DFT results

When AuC2N3 (Cmcm) (+1.2% biaxial strain in the (001) plane) is calculated with HSE06+D3, the lattice parameter a is 3.594 Å, the b is 6.249 Å, the length of lattice vector c is 16.59 Å, the density is 4.687 g/cm^3, the mean nearest-neighbour distance is 1.312 Å and the shortest bond length from Au to its first coordination sphere is 1.953 Å.